According to r2SCAN+rVV10, ordered Hf₀.₇₅Zr₀.₂₅Se₃ [Cm] has an alloy formation enthalpy from the P21/m parent compounds HfSe₃ and ZrSe₃ of 0.064 meV atom⁻¹.